Computed values

[HSE06] Cu3TiBr2F6 (space group C2/m): calculated minimum direct energy gap = 0.62 eV
[HSE06] C7H9BrClNO4 (space group P-1): calculated minimum direct energy gap = 5.21 eV, calculated Eg^SOC = 4.95 eV
[HSE06] C4H8AsOPS2 (space group P-1): calculated minimum direct energy gap = 4.26 eV, calculated Eg^SOC = 4.16 eV
[HSE06] PbGa2PaBr8 (space group P2/m): calculated minimum direct energy gap = 2.98 eV
[HSE06] NaVH3BP2O10 (space group C2/c): calculated minimum direct energy gap = 3.51 eV
[HSE06] 3R-zirconium dichloride: calculated minimum direct energy gap = 2.04 eV, calculated Eg^SOC = 1.35 eV
[HSE06] KMgBr2Cl (space group P21/m): calculated minimum direct energy gap = 5.58 eV, calculated Eg^SOC = 5.47 eV
[r2SCAN+rVV10] strontium scandium arsenide Sr3ScAs3 (space group Pnma): calculated minimum direct energy gap = 1.69 eV